Calculated properties

DFT-LDA gives ScInAl2As4 in P3m1 (-0.75% biaxial strain in the (0001) plane) an a of 4.071 Å, a lattice parameter c of 27.42 Å, a density ρ of 4.332 g/cc, an average nearest-neighbor distance ⟨dNN⟩ of 2.496 Å, a minimum first-shell coordination distance d_min of As of 2.435 Å and a distance from arsenic to the furthest atom in its first coordination sphere of 2.633 Å.

DFT (PBEsol) gives Ni₃Al₄ in C2/m, monoclinic (-2.4% biaxial strain in the (100) plane) an a of 11.60 Å, a b of 3.749 Å, a lattice parameter c of 4.638 Å, a density ρ of 4.892 g/cc, an average nearest-neighbor distance ⟨dNN⟩ of 2.362 Å and a minimum first-shell coordination distance d_min of Ni of 2.361 Å.

rev-vdW-DF2 gives BaPbO2 in Pma2 (+2% uniaxial strain along [100]) an a of 5.346 Å, a b of 5.563 Å, a lattice parameter c of 5.422 Å, a density ρ of 7.754 g/cc, an average nearest-neighbor distance ⟨dNN⟩ of 2.360 Å and a minimum first-shell coordination distance d_min of O of 2.245 Å.

DFT (PBEsol) gives Sn₂GeSi₃N₈ in Pm, monoclinic an a of 7.922 Å, a b of 3.099 Å, a lattice parameter c of 7.980 Å, a density ρ of 4.826 g/cc, an average nearest-neighbor distance ⟨dNN⟩ of 1.801 Å and a ∠(a, c) of the conventional cell of 117.2 °.